Calculated properties

compound & symmetry & functional & remark & result \\
\hline
rhombohedral K4Np3S8Sc & R-3m, No. 166 & r²SCAN+rVV10 & - & cell volume per atom 26.0 A^3/atom \\
cubic BiF6NaRb2 & Fm-3m, No. 225 & r²SCAN shifted to the HSE06 gap + SOC & - & n_∞ 1.55; electronic contribution to the dielectric constant 2.41; real refractive index (589 nm) 1.57; reciprocal dispersive power 38; photon energy hν at the 1 per micron onset of direct absorption 5.56 eV; theoretical absorption onset relative to the band gap 0.23 eV \\
La2Rh4InGa3 & P-4m2 & r2SCAN & metallic, and in good metals electrons carry most of the heat & K/μ 4.06; longitudinal wave speed c_L 4.32 km/s; sound velocity v_T (shear mode) 1.86 km/s; mean acoustic wave velocity 2.10 km/s; Debye temperature 232 K; minimum lattice thermal conductivity κ_min 0.62 W/(m K) \\
tetragonal Ir2Sn2Sr & P4/nmm, No. 129 & r2SCAN & - & theoretical band gap with SOC 0.00 eV \\
hexagonal GaRh2 & P63/mmc, No. 194 & r2SCAN & - & absorptive part of the interband relative permittivity at 3 eV 10; absorptive part of the interband relative permittivity at 5 eV 7.5 \\
AgCr(SO4)2 & C2/m & r²SCAN+U & - & E(VB) − E(VB−1) in the spin channel of the valence-band maximum 0.00 eV \\
monoclinic C12H9FN2O & Cc, No. 9 & r²SCAN+rVV10 & - & electron effective mass perpendicular to the bc plane 9.7 m_e; electron m* (∥ b) 13 m_e; electron effective mass along [001] 25 m_e \\
monoclinic Ca2Cu2HfS5 & C2/m, No. 12 & r²SCAN shifted to the HSE06 gap & - & principal refractive index at 589 nm (12° from a) 2.70; refractive index n_b at 589 nm 2.94; index of refraction at 589 nm for light polarized 15° from the c-axis 2.94 \\
CdReO4I & C2/m & r²SCAN + SOC & - & spin-orbit-induced spin splitting in the valence band 0.00 meV; VB spin-splitting coefficient α 0.00 eV Å; spin-splitting energy ΔE (CB) 0.00 meV; linear spin-splitting coefficient of the conduction band 0.00 eV Å \\
SrRhIrAs2 & I-4m2 & r2SCAN & - & average Bader volume of Sr 19.2 Å³; average Bader volume of Rh 17.7 Å³; average Bader volume of Ir 20.8 Å³; average Bader volume of As 21.4 Å³ \\
monoclinic lanthanum yttrium sulfide & P21/m, No. 11 & r²SCAN + SOC & - & spin-orbit-induced spin splitting in the valence band 0.00 meV; VB spin-splitting coefficient α 0.00 eV Å; spin-splitting energy ΔE (CB) 0.00 meV; linear spin-splitting coefficient of the conduction band 0.00 eV Å \\
orthorhombic In3SnY2 & Pmm2, No. 25 & r2SCAN & - & average Bader volume of Y 18.7 Å³; average Bader volume of In 28.2 Å³; average Bader volume of Sn 30.8 Å³ \\
cubic PRh6Sc2 & Fm-3m, No. 225 & r2SCAN & - & wavelength of the reflectance dip 460 nm; minimum reflectance of the dip 50 % \\
monoclinic Co5KSe8 & C2/m, No. 12 & r2SCAN & - & V_zz at the K nucleus -1.93 ×10²¹ V/m²; K quadrupolar asymmetry parameter η_Q 0.68; unsigned quadrupole coupling constant (QCC) of K 2.82 MHz; highest zero-field quadrupole resonance frequency of the K nuclei 1.51 MHz \\
tetragonal IrNiRh2 & I4/mmm, No. 139 & r2SCAN & - & cell volume per atom 13.1 A^3/atom \\
tetragonal BiMg4Pd5 & P4/mmm, No. 123 & r2SCAN & - & bare plasma frequency ω_pl 5.58 eV; rms electron group velocity at E_F 7.47 ×10⁵ m/s; ρ_0λ product 12.7 ×10⁻¹⁶ Ω m²; lowest plasma frequency ω_p 4.70 eV; ω_p,max 5.98 eV; figure of merit ρλ along the optimal transport axis 10.9 ×10⁻¹⁶ Ω m² \\
tetragonal AgS2Tm & I41md, No. 109 & r2SCAN & - & in-plane (ab) electron effective mass 0.34 m_e; electron effective mass along [001] 0.23 m_e \\
monoclinic CdNa2PuS4 & P2/m, No. 10 & r2SCAN & - & size of the spin moment per plutonium atom with spin-orbit interaction included 3.76 μ_B \\
C20H38N2O8 & P-1 & r²SCAN+rVV10 shifted to the HSE06 gap & - & n_∞ 1.60; electronic contribution to the dielectric constant 2.55; real refractive index (589 nm) 1.61; birefringence in the long-wavelength limit 0.070; Δn(589 nm) 0.077; reciprocal dispersive power 62 \\
tetragonal CeF8Li2Sr & I-4, No. 82 & r²SCAN + SOC & - & bandgap (r2SCAN, SOC included) 2.88 eV \\
C6H16Cl2N2 & P21/c & HSE06 & - & theoretical electronic band gap 7.02 eV \\
monoclinic B4LaMn4 & P2/c, No. 13 & r2SCAN & - & nearest-neighbour B–B distance 1.73 angstrom; d_NN(Mn–B) 2.08 angstrom; d_NN(La–B) 2.81 angstrom \\
Ba3CeTh2As6 & C2/m & r²SCAN+rVV10 & - & theoretical direct band gap 0.70 eV; theoretical band gap with SOC 0.57 eV \\
Sr2GeAsP & P21/m & r²SCAN+rVV10 & - & wavelength of the reflectance dip 470 nm; minimum reflectance of the dip 30 % \\
monoclinic InMgSn4 & C2/m, No. 12 & r2SCAN & - & G 8.2 GPa; elastic modulus 23.2 GPa; Poisson's ratio (μ) 0.42; ρ_calc 6.41 g/cc; bulk modulus B 48.0 GPa; universal anisotropy 14 \\
tetragonal GaRuTi & I4mm, No. 107 & r2SCAN & - & V_zz at the Ti nucleus -0.36 ×10²¹ V/m²; Ti quadrupolar asymmetry parameter η_Q 0.00; unsigned quadrupole coupling constant (QCC) of Ti 2.16 MHz; highest zero-field quadrupole resonance frequency of the Ti nuclei 0.463 MHz; V_zz at the Ru nucleus -8.21 ×10²¹ V/m²; Ru quadrupolar asymmetry parameter η_Q 0.00 \\
cubic Cl6Cs2HgSi & Fm-3m, No. 225 & r²SCAN+rVV10 & - & electron DOS effective mass 1.2 m_e; effective density of states at the conduction band edge at 300 K 3.2e+19 cm⁻³; gap to the next-higher conduction band 2.63 eV; hole effective mass 0.96 m_e; hole DOS mass m_dh 4.0 m_e; hole effective density of states (Nv) at 300 K 2e+20 cm⁻³ \\
MgIn2CrF6 & I4/mmm & HSE06 & - & theoretical direct band gap 2.40 eV \\
orthorhombic Mg11Mn2O13 & Immm, No. 71 & r²SCAN+U & - & G 120 GPa; elastic modulus 290 GPa; Poisson's ratio (μ) 0.21; ρ_calc 3.90 g/cc; bulk modulus B 165 GPa; universal anisotropy 0.17 \\
orthorhombic Al4PtSr & Cmcm, No. 63 & r2SCAN & metallic, and in good metals electrons carry most of the heat & K/μ 1.41; longitudinal wave speed c_L 5.18 km/s; sound velocity v_T (shear mode) 3.13 km/s; mean acoustic wave velocity 3.46 km/s; Debye temperature 380 K; minimum lattice thermal conductivity κ_min 0.87 W/(m K) \\
orthorhombic DyBCO & Pmmm, No. 47 & r2SCAN & - & formation energy per atom -2.07 eV per atom \\
tetragonal CNiY & P42/mmc, No. 131 & r2SCAN & - & mean Bader charge on yttrium atoms 1.82 e; mean Bader charge on nickel atoms -0.19 e; mean Bader charge on carbon atoms -1.64 e \\